transition-state theory on HSE06-D3(BJ)//r²SCAN+rVV10 gives the ligand transfer F* + SiCl2(CH3)2 → Cl* + SiFCl(CH3)2, which hands Cl to a top Si atom (originally bonded to 3 O and 1 F) on SiO2(101) (α-cristobalite) with 4.9 F nm⁻² (1.63 nm^2 surface supercell) (remark: r2SCAN+rVV10 missed its lab check on barriers) a log10 of the rate of passing over the activation barrier in s⁻¹ per available site, gas reactant at 1 Torr, 150 °C of -18.0, a log10 of the rate of passing over the activation barrier in s⁻¹ per available site, gas reactant at 1 Torr, 250 °C of -14.5, a log10 of the rate of passing over the activation barrier in s⁻¹ per available site, gas reactant at 1 Torr, 350 °C of -12.0, a log10 k (k in s⁻¹) at 150 °C, starting from the adsorbed state of -11.3, a log10 k (k in s⁻¹) at 250 °C, starting from the adsorbed state of -6.9 and a log10 k (k in s⁻¹) at 350 °C, starting from the adsorbed state of -3.9.

transition-state theory on HSE06-D3(BJ)//r²SCAN+rVV10 with a CCSD(T) cluster correction gives the etch step (*Si)2(*SiCl)Si• + CH3Cl(g) → (*Si)2(*SiCl)SiCl + CH3(g) (the dangling bond taking Cl from CH3Cl) on Si(100)-(2×1) passivated with one Cl per dimer atom (two per dimer) (1.18 nm^2 surface supercell) (remark: this method missed its lab check on barriers; semilocal DFT tends to lower or remove radicals' barriers) a log10 of the rate of passing over the activation barrier in s⁻¹ per available site, gas reactant at 1 Torr, 25 °C of -1.6, a log10 of the rate of passing over the activation barrier in s⁻¹ per available site, gas reactant at 1 Torr, 250 °C of 0.3, a log10 of the rate of passing over the activation barrier in s⁻¹ per available site, gas reactant at 1 Torr, 600 °C of 1.6, a log10 k (k in s⁻¹) at 25 °C, starting from the adsorbed state of 4.5, a log10 k (k in s⁻¹) at 250 °C, starting from the adsorbed state of 7.8 and a log10 k (k in s⁻¹) at 600 °C, starting from the adsorbed state of 9.7.

transition-state theory on HSE06-D3(BJ)//r²SCAN+rVV10 with a CCSD(T) cluster correction predicts that the etch step (*N)2(*NH)Si(OH) + HCl(g) → (*N)2(*NH)SiCl + H2O(g) (HCl replacing OH) on β-Si3N4(0001) surface with 6.0 OH groups and 6.0 NH groups per nm² (supercell cross-section 1.50 nm²) (remark: r2SCAN+rVV10 missed its lab check on barriers; a lower path may exist; the surface is metastable, as it has a lower form) has a log₁₀[r(1 Torr, 25 °C)/s⁻¹] for reaction from the gas phase (r per free site) of -28.4, a log₁₀[r(1 Torr, 250 °C)/s⁻¹] for reaction from the gas phase (r per free site) of -15.2, a log₁₀[r(1 Torr, 600 °C)/s⁻¹] for reaction from the gas phase (r per free site) of -8.0, a log₁₀ of the surface reaction rate constant k (s⁻¹) from the adsorbed state at 25 °C of -22.6, a log₁₀ of the surface reaction rate constant k (s⁻¹) from the adsorbed state at 250 °C of -7.6 and a log₁₀ of the surface reaction rate constant k (s⁻¹) from the adsorbed state at 600 °C of 0.4.

transition-state theory on HSE06-D3(BJ)//r²SCAN+rVV10 gives the etch step (*Ge)2(*SiH)Ge(OH) + H2O(g) → (*Ge)(*SiH)Ge(OH)2 + *GeH (H2O breaking the Ge-Ge back bond) on Si0.5Ge0.5(100)-(2×1), with one H on each dimer atom (1.22 nm² cell) (remark: r2SCAN+rVV10 missed its lab check on barriers; one random arrangement of the alloy) a log₁₀[r(1 Torr, 25 °C)/s⁻¹] for reaction from the gas phase (r per free site) of -19.3, a log₁₀[r(1 Torr, 250 °C)/s⁻¹] for reaction from the gas phase (r per free site) of -10.4, a log₁₀[r(1 Torr, 600 °C)/s⁻¹] for reaction from the gas phase (r per free site) of -5.5, a log₁₀ of the surface reaction rate constant k (s⁻¹) from the adsorbed state at 25 °C of -16.6, a log₁₀ of the surface reaction rate constant k (s⁻¹) from the adsorbed state at 250 °C of -4.9 and a log₁₀ of the surface reaction rate constant k (s⁻¹) from the adsorbed state at 600 °C of 1.4.